DFT results

r2SCAN+rVV10 gives Zr(SCN)2S [P1, #1] an energy relative to competing phases of 349 meV per atom.
r2SCAN+rVV10 predicts that NaLi2Cu2S3 [R-3m, #166] has an average volume per atom of 15.9 Å³ per atom.
r²SCAN gives SrTa2O6 [Pbam] a density ρ of 7.54 g cm⁻³, an energy relative to competing phases of 25 meV per atom and a cohesive energy (E_coh) of 7.13 eV/atom.
r²SCAN gives K3Ba3AsP2 [P-62m, #189] a density ρ of 3.66 g cm⁻³, an energy relative to competing phases of 66 meV per atom and a cohesive energy (E_coh) of 2.89 eV/atom.
r²SCAN predicts that Gd2FeH6 [Fm-3m, #225] has a density ρ of 7.28 g cm⁻³, an energy relative to competing phases of 59 meV per atom, a cohesive energy (E_coh) of 3.51 eV/atom and a N(EF) of 0.07 per eV per atom.
r²SCAN gives vacancy-ordered double perovskite K2TiCl6 a r2SCAN-calculated ε_inf of 3.34.
r²SCAN gives AgI [F-43m, #216] a total (electronic + ionic) dielectric constant of 6.6. Experimentally, it has a static permittivity of 10 (sphalerite).
r²SCAN predicts that Li3Al4 [P-4m2, #115] has a density ρ of 1.74 g cm⁻³, an energy relative to competing phases of 49 meV per atom, a cohesive energy (E_coh) of 2.85 eV/atom and a N(EF) of 0.22 per eV per atom.
r²SCAN predicts that SrMgTaN3 [Cc, #9] has a density ρ of 5.88 g cm⁻³, an energy relative to competing phases of 26 meV per atom and a cohesive energy (E_coh) of 5.62 eV/atom.
r²SCAN gives HgTe2O5 [P21] an E_form of -0.84 eV/atom.
a learned potential, harmonic, on a structure that the potential relaxed and DFT didn't gives KCoC4O4 [P-43m, #215] a lowest Γ-point optical phonon frequency from a machine-learned potential (negative if imaginary) of -25 cm⁻¹, a highest zone-centre mode wavenumber from an ML force field neglecting LO/TO splitting of 2044 cm⁻¹, a lowest phonon frequency at cell-doubling wavevectors from a machine-learning potential (negative if imaginary) of -26 cm⁻¹, a frequency of the most unstable phonon mode with a machine-learned interatomic potential (negative, or 0 if all modes are stable) of -26 cm⁻¹ and a MLIP maximum phonon frequency of 2052 cm⁻¹.
r²SCAN predicts that Ti4Mo2HgIn [Pmmm, #47] has an average volume per atom of 17.2 Å³ per atom.
HSE06 predicts that KAl(CN2)2 [I4/mcm] has a theoretical direct band gap of 5.11 eV.
r²SCAN gives ThCr2B6 [Immm, #71] a magnetization M of 0.00 μB per atom.
r2SCAN, averaged at 300 K gives LiTlO [Pmmn] an average hole effective mass of 1.02 m_0.
r2SCAN+rVV10 predicts that CaCd2Sb2 [P-3m1, #164] has an average electron effective mass of 0.16 m_0.